DFT results

strontium thallium tin chloride SrTl2SnCl6 (R3), Br(Cl) (site 2 of 2), 1 in 18 by SCAN+rVV10 → calculated widest gap near the Fermi level 3.710 eV, calculated gap between filled and empty levels 3.710 eV
niobium molybdenum germanide NbMoGe4 (C2/m) by DFT-PBEsol → lowest optical phonon at the zone centre (negative if imaginary) 147.2 cm⁻¹
La2Pd3AuAs4 (C222), Y substituting for La, 1 in 6 by DFT (r2SCAN) → density of states within about 0.4 eV of the Fermi level 0.351 states/eV per atom
HfCuAl2 intermetallic (P4/mmm), Ti(Hf), 1 in 8 by r2SCAN+D3(BJ) → density of states within about 0.4 eV of the Fermi level 0.357 states/eV per atom
perovskite CdHfO3 by DFT (r2SCAN) → electron effective mass 0.34 m_e
La2IrPd intermetallic (P21/m), (010) surface plane, 4.4 Å film by DFT-PBEsol → mean distance to the nearest neighbour 2.718 Å, distance between the film's outermost nuclei 3.354 Å, shortest distance between two atoms 2.711 Å
CaHSbZn (R3m), S(Sb), 1 in 8 by DFT (r2SCAN) → substitution energy -0.19 eV
Br5CdClRbSb (P1) by optPBE-vdW (remark: doubtful: it relaxed to a cell whose proportions differ from the given one's by over 8%) → electron effective mass 1.00 m_e
Mg5Rh6Sn intermetallic (Cmmm), (010) surface plane, 6.6 Å film by DFT (r2SCAN) → mean distance to the nearest neighbour 2.646 Å, distance between the film's outermost nuclei 4.643 Å, shortest distance between two atoms 2.595 Å
barium titanium oxide BaTiO3 (P21/m) by hybrid DFT (HSE06) → calculated widest gap near the Fermi level 5.323 eV, calculated gap between filled and empty levels 5.323 eV [experiment: BaTiO3 (tetragonal, P4mm): band gap 3.3 eV]
Mg3PdGa2Al3 intermetallic (P31m), Vac(Mg)⁰, 27-atom cell by rSCAN → density of states within about 0.4 eV of the Fermi level 0.354 states/eV per atom
titanium gallium fluoride TiGa2F8 (C2/m), (010) surface plane, 6.9 Å film by DFT (LDA) (remark: doubtful: it includes the strain energy of another functional's geometry) → surface energy 0.44 J/m2
mercury tin sulfide HgSnS (P21/m) by DFT-PBEsol → shortest distance between two atoms 2.640 Å
Ta5VSn2 intermetallic (P-4m2), Hf(V), 1 in 4 by DFT (LDA) (remark: doubtful: it includes the strain energy of another functional's geometry) → substitution energy -0.27 eV
indium gallium arsenide In2GaAs3 (Cmc21), (100) surface plane, 4.1 Å film by rev-vdW-DF2 → ionization potential 5.29 eV
Rh2PdZn3 intermetallic (P4/mmm), Vac(Zn)⁰ (8-fold site), 24-atom cell, from the pure elements by hybrid DFT (HSE06) (remark: doubtful: it includes the strain energy of another functional's geometry) → formation energy 3.35 eV
HfTe4 (P4/mcc) by DFT-PBEsol (remark: without LO-TO splitting) → highest zone-center phonon 170 cm-1
lead cadmium zinc selenide PbCdZn2Se4 (I-4), (100) surface plane, 15.3 Å film by DFT (r2SCAN) → electron affinity 3.59 eV
CaRuSn (P4/nmm), (100) surface, 9.0 Å film by DFT (LDA) → work function 3.87 eV
AsSi2Sr5 (Fmmm), Sb(As), 1 in 4 by DFT (r2SCAN) → lattice constant a 11.54 Å, lattice constant b 11.55 Å, lattice constant c 15.42 Å, mean distance from the doped site to its 10 nearest neighbours 3.560 Å, change in volume per atom 1.419 %
SrAu3In3 (Pmmn), neutral Au vacancy (7-fold site), 28-atom cell, from the pure elements by SCAN+rVV10 (remark: doubtful: it includes the strain energy of another functional's geometry) → formation energy 1.70 eV
tantalum sulfide Ta3S2 (I4/mmm), O(i)⁰, 25-atom cell by rVV10 → density of states within about 0.4 eV of the Fermi level 0.593 states/eV per atom
Pd4Au4Ag intermetallic (I4/mmm) by mBEEF (remark: doubtful: it includes the strain energy of another functional's geometry) → formation energy -0.09 eV/atom
calcium palladium copper phosphide Ca2PdCuP2 (P-6m2), Pt(Pd), 1 in 4 by optB86b-vdW (remark: doubtful) → density of states within about 0.4 eV of the Fermi level 0.280 states/eV per atom